When NaCl-type samarium monosulphide (4f electrons in the valence) is calculated with B3LYP, the net magnetization is 3.0 μB per atom.